Calculated properties

compound & case & theory & shortest bond from adsorbate O to surface Sn [Å] & largest-magnitude change in Mo-C bond length on adsorption (signed) [Å] & largest-magnitude change in C-O bond length on adsorption (signed) [Å] \\
\hline
Mo(CO)6 adsorbed on bare rutile SnO2(110) & coverage 0.78 per nm², intact & r2SCAN+rVV10 & 2.46 & -0.053 & 0.017 \\